the cadmium zinc tin oxide CdZnSnO4 [Pmma] (uniaxial [001] strain of -1.5%) was studied in DFT-PBEsol, where its strain energy equals 1.102 meV per atom and its uniaxial stress (tension positive) equals -1.677 GPa.
B4N3As [Pmm2] (biaxially strained by -0.5% in the (100) plane) was studied in MACE-MPA-0 (machine-learned potential), where its strain energy equals 0.761 meV per atom and its mean in-plane stress (negative in compression) equals -3.173 GPa.
SnGe [Imm2] (-1% biaxial strain in the (010) plane) was studied in DFT-PBE, where its strain energy equals 1.495 meV per atom and its mean in-plane stress (negative in compression) equals -0.822 GPa.
KCdSb [P4/nmm] (-3% biaxial strain in the (001) plane) was studied in DFT-PBEsol, where its strain energy equals 10.75 meV per atom and its mean in-plane stress (negative in compression) equals -1.748 GPa.
rhombohedral BaTiO3 (uniaxial [0001] strain of -1.5%) was studied in vdW-DF-cx, where its strain energy equals 2.308 meV per atom and its uniaxial stress (tension positive) equals -3.900 GPa.
the zirconium tin sulfide ZrSn3S8 [C2/m] (uniaxial [010] strain of +0.5%) was studied in optB88-vdW, where its strain energy equals 0.202 meV per atom and its uniaxial stress (tension positive) equals 0.541 GPa.
Within DFT-PBE, 2H-GaP (biaxially strained by +1% in the (0001) plane) is found to have a strain energy of 2.169 meV per atom and a mean in-plane stress (negative in compression) of 1.794 GPa.
Within PET-MAD-S 1.6 (machine-learned potential), the yttrium indium gallium nitride Y2InGa3N6 [P31m] (-3% (0001) biaxial strain, out-of-plane dimension fixed) is found to have a strain energy of 25.47 meV per atom and a mean in-plane stress (negative in compression) of -10.17 GPa.
Within EAM (force field), CoCuAl5 intermetallic [Cm] (biaxially strained by -0.5% in the (010) plane) is found to have a strain energy of 0.377 meV per atom and a mean in-plane stress (negative in compression) of -0.796 GPa.
Nb3Mo3CoAg intermetallic [R3] (+1.5% (0001) biaxial strain, out-of-plane dimension fixed) was studied in MACE-MPA-0 (machine-learned potential), where its strain energy equals 8.511 meV per atom and its mean in-plane stress (negative in compression) equals 5.392 GPa.
A sheet of GaTe (+4% uniaxial strain in its plane, at right angles to a shortest lattice vector, other dimensions held) was studied in MACE-MPA-0+D3(BJ) (machine-learned potential), where its strain energy equals 6.506 meV per atom and its uniaxial stress (tension positive) equals 1.273 N/m.
the lead tin sulfide PbSn4S5 [I4/mmm] (biaxially strained by -0.8% in the (001) plane) was studied in WC, where its strain energy equals 1.720 meV per atom and its mean in-plane stress (negative in compression) equals -1.421 GPa.